Computed values

Compound & Symmetry & Method & Mean electron effective mass [electron masses] \\
\hline
rhombohedral B$_2$CaO$_6$Zr & #148 & DFT-r2SCAN & 2.19 \\
trigonal Ac$_4$O$_5$Te & #164 & DFT-r2SCAN & 0.51 \\
rhombohedral Br$_6$CrCsMn & #146 & r2SCAN+U+rVV10 & 0.72 \\
orthorhombic ClInO & #59 & r2SCAN+rVV10 & 0.35 \\